Computed values

[r²SCAN+rVV10] Sc2La3AsS6 in Cmc2_1: average volume per atom = 24.7 Å3/atom
[r²SCAN] AlSc3 in P6_3/mmc: average volume per atom = 21.8 Å3/atom
[r²SCAN] Sn3HfBi4Ba4K4O24 in I-42m: average volume per atom = 14.3 Å3/atom
[r²SCAN] Ba4Be4Ge19 in R3c: average volume per atom = 21.8 Å3/atom
[rev-vdW-DF2] WPd2Te6 in P-31m: average volume per atom = 25.6 Å3/atom
[r²SCANh] Zn12CuTlS14 in P1: average volume per atom = 19.9 Å3/atom
[r²SCAN] ZnEr3N in Pnma: average volume per atom = 20.2 Å3/atom
[r²SCAN] GaSi4H3Se in P2_1/m: average volume per atom = 23.9 Å3/atom
[HSE] SnSrSi5N8 in Pmn2_1: average volume per atom = 12.2 Å3/atom
[r²SCAN] Pt5ScSi in P4/mmm: average volume per atom = 15.7 Å3/atom
[r²SCAN] Pd2YLaAs2O2 in P4mm: average volume per atom = 17.7 Å3/atom
[r²SCAN] Co4Si3B in R3: average volume per atom = 10.0 Å3/atom